Computed values

formula; symmetry; case; theory; calculated band gap [eV]; lab value
V7Co6; R-3m; (10-11) face, 8.0-Å-thick slab; LDA; 0.00; -
hexagonal K3Bi; P63/mmc; (0001) face, 10.9-Å-thick slab; HSE06; 0.67; -
YPt2In; -; film with its surfaces parallel to the (010) planes, around 9 Å in thickness, indices relative to the ordered structure's axes, outermost In exchanged for Al; HISS; 0.00; -
Rh2CuNiAl2; Fmm2; -; HSE06; 0.00; -
Ca4YSe5; I4/mmm; -; rev-vdW-DF2; 0.00; -
Fe8Si; I4/mmm; (101) face, 12.5-Å-thick slab; HISS; 0.00; -
Na4In4AsP3; P1; -; r2SCANh; 1.15; -
Th2N2S; P-3m1; (11-20) surface, 12.0 Å film; HSE06; 2.36; -
HfTaIr6; Fm-3m; -; HSE06; 0.00; -
LaRhGe; P63/mmc; (11-20) face, 6.4-Å-thick slab; HSEsol; 0.00; -
Ga; Cmcm; (010) face, 8.0-Å-thick slab; r²SCAN; 0.00; bulk Ga (phase not stated): band gap = 0 eV (a metal, no gap)
Ta4Mo; I4/m; -; PBEsol; 0.00; -
Y5Bi4Te; I4/m; -; LDA; 0.00; -
La2Cu3Al; P63/mmc; (10-10) face, 4.8-Å-thick slab; PBEsol; 0.00; -
MnSeF; P3m1; sheet, 3 layers; HSE06; 0.00; -
La6SeSO6; R3; -; GW (G0W0 from HSE06); 1.40; -
Y5PtTe4; I4/mmm; (110) face, 6.0-Å-thick slab; vdW-DF-cx; 0.00; -
La2WMoC3; Cm; (010) face, 8.5-Å-thick slab; HISS; 0.00; -
Ca4Mg; P-421c; (001) face, 15.4-Å-thick slab; HSE06; 0.00; -
PtAu; Cmmm; (100) face, 9.7-Å-thick slab; HSEsol; 0.00; bulk Au0.5Pt0.5 (alloy): band gap = 0 eV (metallic, no gap)
Y2PdAuAl4; Amm2; (010) face, 4.3-Å-thick slab; PBEsol; 0.00; -
Sc2MoMn; P4mm; (110) face, 8.5-Å-thick slab; HSE06; 0.00; -
Ca2AsH; P4/nmm; (100) face, 6.5-Å-thick slab; r²SCAN; 1.69; -
HfSeTe; P-3m1; -; vdW-DF2; 0.00; -
HfAsP; P4/nmm; (100) surface, 14.3 Å film; HSE06; 0.00; -
Zn4Sb3PI4; Cm; -; HSE06+D3(BJ); 1.07; -
Hf4Te3Se; C2; -; N12-SX; 0.00; -
MgSO4; I-4; (100) face, 5.2-Å-thick slab; HSEsol; 7.34; -
Pd2Ga2Al; -; film with its surfaces parallel to the (10-10) planes, thickness: approx. 11 Å, indexing: ordered cell; HSEsol; 0.00; -
Ir4MgZnAl2; I4/mmm; -; WC; 0.00; -
Co4Ni3; Immm; (100) face, 6.1-Å-thick slab; r2SCAN+rVV10; 0.00; -
Nb6CuAs2; P-62m; -; PBEsol; 0.00; -